Q: What does r2SCAN give for the NaLi₄Mg₄Zn₅BeAl₅Te₂₀(122) surface (space group I4̄)?
A: The surface energy σ is 0.4 J m-2.

Q: What does r2SCAN give for AlTi7N8 (space group Fm-3m)?
A: The modulus of rigidity is 194 GPa and the modulus of elasticity is 476 GPa.

Task: estimate the r2SCAN result for Pd₅GaAs (space group P4/mmm).
Answer: total magnetic moment per atom 0.0 μB/atom

Task: estimate the r2SCAN, against HSE06's band edges result for N_O in ordered CuIn₀.₅Ga₀.₅O₂ (space group P3̄m1).
Answer: energy separation between the deepest defect level and the nearest band edge 0.56 eV, acceptor level above the VBM 0.56 eV, classical barrier for nonradiative carrier capture 1.63 eV and acceptor PL peak energy 1.12 eV

Task: estimate the r2SCAN+D4 result for Bi₆MoO₉Cl₆ (space group C2/m).
Answer: modulus of rigidity 29 GPa and modulus of elasticity 72 GPa

Task: estimate the r2SCAN result for the ordered CaGa₀.₅Al₁.₅O₄(203̄) surface (space group Pm).
Answer: surface energy σ 1.3 J m-2

Task: estimate the PBEsol result for the (10-12) surface of AuReN2 (space group P63/mmc).
Answer: surface energy σ 2.1 J m-2

Q: What does r2SCAN give for CaGdTl₂ (space group Amm2)?
A: The total magnetic moment per atom is 0.0 μB/atom.